formula & system & method & remark & integrated spin magnetization in the atom's Voronoi volume [electrons] \\
\hline
silicon (Si) & substitutional germanium impurity complexed with a silicon vacancy, charge +1, spin 1/2, about Cs symmetry, nucleus: Si with 3 Si at 2.34 to 2.37 Å, 3.86 Å from the atom with the most spin, mean of 2 alike & PBEsol on HSE06 geometries & sensitive to the k-mesh & 0.018 \\